Relaxed structures from a DFT study of the recoil ejection of Cl from the surface of initially bare Ge(100), with buckled dimers (p(2×2)), then modified (added Cl: 3.1 per nm²)

They can include metastable forms, forms that only their symmetry keeps from distorting, and reference structures, such as a clean host or a free molecule. Many lattices were held, and may come from another functional. Learned potentials proposed many of the starting structures, and made any amorphous part.

A slab (4 Cl, 56 Ge and 16 H atoms), relaxed in r2SCAN with the first 32 atoms held:
76
Lattice="11.3135 0 0 0 11.3135 0 0 0 25.3" pbc="T T F"
H 3.683 0.842 2.007
H 9.322 0.855 2
H 4.815 1.974 2.007
H 10.459 1.992 2
H 0.855 3.665 2
H 6.498 3.683 2.007
H 1.992 4.802 2
H 7.63 4.815 2.007
H 3.665 6.511 2
H 9.34 6.498 2.007
H 4.802 7.649 2
H 10.472 7.63 2.007
H 0.842 9.34 2.007
H 6.511 9.322 2
H 1.974 10.472 2.007
H 7.649 10.459 2
Ge 2.828 0 2.938
Ge 8.485 0 2.938
Ge 0 2.828 2.938
Ge 5.657 2.828 2.938
Ge 2.828 5.657 2.938
Ge 8.485 5.657 2.938
Ge 0 8.485 2.938
Ge 5.657 8.485 2.938
Ge 1.414 1.414 4.353
Ge 7.071 1.414 4.353
Ge 4.243 4.243 4.353
Ge 9.899 4.243 4.353
Ge 1.414 7.071 4.353
Ge 7.071 7.071 4.353
Ge 4.243 9.899 4.353
Ge 9.899 9.899 4.353
Ge 5.619 0.037 5.762
Ge 2.845 2.811 5.76
Ge 8.469 2.846 5.76
Ge 5.694 5.62 5.761
Ge 11.283 5.682 5.759
Ge 2.822 8.497 5.761
Ge 8.492 8.474 5.76
Ge 0.03 11.288 5.759
Ge 9.91 1.411 7.088
Ge 1.404 4.245 7.088
Ge 4.259 7.055 7.091
Ge 7.055 9.914 7.091
Ge 9.88 7.074 7.244
Ge 1.433 9.898 7.245
Ge 4.237 1.435 7.265
Ge 7.075 4.221 7.265
Ge 8.458 0.026 8.458
Ge 0.001 2.827 8.468
Ge 2.855 5.631 8.458
Ge 5.659 8.483 8.497
Ge 5.656 2.828 8.745
Ge 8.47 5.672 8.713
Ge 0 8.487 8.674
Ge 2.844 11.298 8.716
Ge 1.354 1.469 10.012
Ge 9.959 4.188 10.006
Ge 1.484 7.021 9.999
Ge 9.83 9.952 10
Ge 7.049 1.248 10.052
Ge 4.262 4.408 10.054
Ge 6.907 7.017 10.099
Ge 4.41 9.951 10.096
Ge 3.616 7.792 10.895
Ge 7.698 9.178 10.896
Ge 10.747 0.552 11.239
Ge 8.938 2.31 11.209
Ge 2.371 3.352 11.212
Ge 0.562 5.109 11.235
Ge 5.24 6.032 11.723
Ge 6.074 10.937 11.723
Cl 2.865 2.842 13.268
Cl 8.433 2.837 13.257
Cl 0.06 5.7 13.266
Cl 11.237 11.278 13.274
